DFT results

glassy Se₀.₄₅Ge₀.₃As₀.₂₅ by r2SCAN+rVV10 (remark: a learned potential made the glass) -> mass density 4.57 g/cc
amorphous Sn68Zn32 oxide by r2SCAN+rVV10 (remark: a learned potential made the glass) -> mass density 6.30 g/cc
non-crystalline Zr-B (30 at.% B, balance Zr) by r²SCAN (remark: a learned potential made the glass) -> mass density 6.18 g/cc
amorphous Si oxynitride with 69% N by r2SCAN+rVV10 (remark: a learned potential made the glass) -> mass density 2.83 g/cc
amorphous Hf61La31Zr8 oxide by r2SCAN+rVV10 (remark: a learned potential made the glass) -> mass density 8.02 g/cc
amorphous Hf50Al24La17Sr9 oxynitride with 20% N by r2SCAN+rVV10 (remark: a learned potential made the glass) -> mass density 7.231 g/cc, E 122.396 GPa, average cation coordination 5.824, average bond length 2.200 Å, energy of formation from the elements -3.154 eV atom⁻¹
amorphous Al63Y37 oxide by r2SCAN+rVV10 (remark: a learned potential made the glass) -> mass density 4.012 g/cc, E 129.119 GPa, average cation coordination 5.133, average bond length 2.020 Å, energy of formation from the elements -3.475 eV atom⁻¹
amorphous Ga24Sb18Se58 by r2SCAN+rVV10 (remark: a learned potential made the glass) -> mass density 4.95 g/cc
glassy Si₀.₅₆Al₀.₄₄O₁.₇₈ by r2SCAN+rVV10 (remark: a learned potential made the glass) -> mass density 2.53 g/cc
glassy Zn₀.₅₈Sn₀.₃₁Mg₀.₁₁O₁.₃₁ by r2SCAN+rVV10 (remark: a learned potential made the glass) -> mass density 5.81 g/cc
amorphous Si55Mg45 oxynitride with 32% N by a learned potential -> mass density 2.790 g/cc, atomic density 83.676 atoms/nm³, mean coordination of the cations 4.350
amorphous La57Ti33Al10 oxide by r2SCAN+rVV10 (remark: a learned potential made the glass) -> mass density 5.382 g/cc, E 93.003 GPa, average cation coordination 6.265, average bond length 2.293 Å, energy of formation from the elements -3.610 eV atom⁻¹